1. In (001) grown on AsS₂ (100): r2SCAN+rVV10 (remark: this method failed a lab check: work of separation) work of separation 0.561 J m-2
2. MgCu₂ (110) grown on Ta (110): r2SCAN+rVV10 work of separation 3.53 J m-2, smallest cross-interface atomic separation 2.41 Å, contact potential difference Φ(MgCu₂) − Φ(Ta) -0.883 eV
3. F-43m AgI(100) on F-43m ScAuSn(100), fit 3: r2SCAN+rVV10 work of separation 1.10 J m-2, smallest cross-interface atomic separation 2.76 Å, interface dipole potential step ΔV -0.0376 eV
4. MgF₂ (110) grown on MgAl₂C₂ (0001): r2SCAN+rVV10 work of separation 0.666 J m-2, smallest cross-interface atomic separation 1.95 Å, interface dipole potential step ΔV -0.117 eV
5. Zn₂V₂O₇ (110) grown on triclinic HfZrO₄ (110) [baddeleyite (110)]: r2SCAN+rVV10 work of separation 1.56 J m-2, smallest cross-interface atomic separation 1.90 Å, interface dipole potential step ΔV 1.00 eV
6. In₀.₅Al₀.₁₂₅Ga₀.₃₇₅As/In₀.₅Al₀.₅As₀.₃₇₅P₀.₆₂₅ heterojunction, (001) orientation, at the in-plane lattice constant of InP: HSE06 + spin-orbit coupling conduction band offset ΔE_c (positive if lower in In₀.₅Al₀.₁₂₅Ga₀.₃₇₅As) 0.627 eV, valence band offset ΔE_v (positive if lower in In₀.₅Al₀.₅As₀.₃₇₅P₀.₆₂₅) 0.347 eV, calculated E_g(In₀.₅Al₀.₁₂₅Ga₀.₃₇₅As) 0.825 eV
7. SrHfO₃ (010) covered by Cu (100): r2SCAN+rVV10 with HSE06 band edges (remark: this method failed a lab check: a barrier's change between two metals on one substrate) φ_Bn 2.13 eV, φ_Bp 3.61 eV
8. NdPO₄ (010) grown on Si (110): r2SCAN+rVV10 work of separation 0.758 J m-2, smallest cross-interface atomic separation 1.78 Å, interface dipole potential step ΔV -0.903 eV
9. LaScO3/KNbO3 on LaScO3(001): a dielectric-dependent hybrid + spin-orbit coupling (remark: this method failed a lab check: barrier for electrons) conduction band offset ΔE_c (positive if lower in LaScO₃) -3.10 eV
10. Fe (111) grown on Cs₂SnCl₆ (111): r2SCAN+rVV10 smallest cross-interface atomic separation 2.37 Å, interface dipole potential step ΔV 0.407 eV
11. Sr₂Nb₂O₇ (010) grown on Bi₂O₂Se (103): r2SCAN+rVV10 work of separation 0.612 J m-2, smallest cross-interface atomic separation 2.32 Å, interface dipole potential step ΔV -0.0209 eV
12. Ir(001) on YAlO3(100) (orthorhombic perovskite structure): r2SCAN+rVV10 equilibrium interfacial distance d_0 1.90 Å
13. C₉CsNi₃Y₄ (Pmn2₁): r2SCAN first-step mass gain due to Mg uptake 69.2 %
14. Ti3V5C3 (P4/mmm): r2SCAN shear modulus μ 98 GPa, elastic modulus (E) 251 GPa
15. LaOCl (001) grown on AgGaS₂ (101): r2SCAN+rVV10 work of separation 0.243 J m-2, smallest cross-interface atomic separation 2.80 Å, interface dipole potential step ΔV -0.382 eV
16. Na₂S (111)/GaS (0001) junction: r2SCAN+rVV10 with HSE06 band edges valence band offset ΔE_v (positive if lower in GaS) 0.909 eV, conduction band offset ΔE_c (positive if lower in GaS) 2.22 eV
17. BeSe (110)/As₂Se₃ (010) junction: r2SCAN+rVV10 with HSE06 band edges valence band offset ΔE_v (positive if lower in As₂Se₃) -0.548 eV, conduction band offset ΔE_c (positive if lower in As₂Se₃) 0.823 eV
18. Ba3Cd2As2F4 (I4/mmm): r2SCAN+rVV10 K_0 55 GPa
19. Co3Si5Sb (P-3m1): r2SCAN crystallographic density D_x 5.66 g/cm³, decomposition energy (negative if stable) 88 meV atom⁻¹, atomisation energy per atom 4.74 eV per atom, DOS at E_F 0.38 per eV per atom
20. V₂O₅ (001) covered by Co₂Al₉ (101): r2SCAN+rVV10 with HSE06 band edges (remark: this method failed a lab check: a barrier's change between two metals on one substrate) φ_Bn 0.278 eV, φ_Bp 2.56 eV
21. C2/c Ba2ZnO3(001) on F-43m GaAs(100): r2SCAN+rVV10 with HSE06 band edges valence band offset ΔE_v (positive if lower in GaAs) -2.55 eV, conduction band offset ΔE_c (positive if lower in GaAs) 0.609 eV
22. SrF₂ (110)/cubic CdS (110) junction: r2SCAN+rVV10 with HSE06 band edges valence band offset ΔE_v (positive if lower in CdS) -3.56 eV, conduction band offset ΔE_c (positive if lower in CdS) 3.40 eV
23. Ba₄O₁₂PbTi₃ (Pm): PBEsol net magnetic moment μ 0.00 μB/atom
24. NaCl (100)/Ag₂ZnSnS₄ (110) junction, lattice match 2: r2SCAN+rVV10 with HSE06 band edges valence band offset ΔE_v (positive if lower in Ag₂ZnSnS₄) -2.03 eV, conduction band offset ΔE_c (positive if lower in Ag₂ZnSnS₄) 3.33 eV